monoclinic TaInS₂Se₂ [P2₁/c, No. 14]; DFT-PBEsol; shortest interatomic distance: 2.385 Å
monoclinic CoFe₄ [C2/m, No. 12]; DFT-PBEsol; shortest interatomic distance: 2.412 Å
monoclinic Al₂LiNaO₄ [C2/m, No. 12]; DFT-PBEsol; shortest interatomic distance: 1.909 Å
monoclinic Mo₃W₂Ta₂ [C2/m, No. 12]; DFT-r2SCAN; shortest interatomic distance: 2.744 Å
monoclinic PtIrSi₂ [P2₁/m, No. 11]; DFT-PBEsol; shortest interatomic distance: 2.392 Å
monoclinic AuRbBr₃ [C2/m, No. 12]; DFT-PBE; shortest interatomic distance: 2.460 Å
monoclinic BiSbSTe₂ [Pm, No. 6]; DFT-PBEsol; shortest interatomic distance: 2.589 Å
monoclinic Ir₂SbAsS₂ [P2₁, No. 4]; DFT-PBEsol; shortest interatomic distance: 2.372 Å
monoclinic NbTiSiGe [Cm, No. 8]; DFT-PBE; shortest interatomic distance: 2.546 Å
monoclinic V₂MgO₆ [C2/m, No. 12]; DFT-r2SCAN; shortest interatomic distance: 1.635 Å
monoclinic Cd₄SSe₃ [Cm, No. 8]; DFT-PBE; shortest interatomic distance: 2.590 Å
monoclinic GeSiO₄ [P2/c, No. 13]; DFT-PBE; shortest interatomic distance: 1.787 Å
monoclinic Ga₂PAs [C2/m, No. 12]; DFT-PBEsol; shortest interatomic distance: 2.335 Å
MnFeGaAs [P21]; DFT-PBEsol; shortest interatomic distance: 2.318 Å
beta-TaNO; DFT-r2SCAN; shortest interatomic distance: 2.012 Å
monoclinic CoRh [C2/m, No. 12]; DFT-PBEsol; shortest interatomic distance: 2.504 Å
monoclinic VZrSe₄ [Pc, No. 7]; DFT-PBEsol; shortest interatomic distance: 2.402 Å
Sc2TiSiO7 [Cm]; DFT-PBE; shortest interatomic distance: 1.635 Å
monoclinic GaIn₄Sb₅ [Cm, No. 8]; DFT-PBE; shortest interatomic distance: 2.703 Å
monoclinic In₃PAs₂ [C2, No. 5]; DFT (LDA); shortest interatomic distance: 2.527 Å
monoclinic NbTi₅N₆ [C2/m, No. 12]; DFT-PBEsol; shortest interatomic distance: 2.074 Å
monoclinic AuCoAs₂S₂ [P2₁, No. 4]; DFT-PBE; shortest interatomic distance: 2.298 Å
monoclinic Al₄GeO₈ [C2/m, No. 12]; DFT-PBEsol; shortest interatomic distance: 1.751 Å
monoclinic VTiGe₂Si₂ [C2, No. 5]; DFT-PBEsol; shortest interatomic distance: 2.515 Å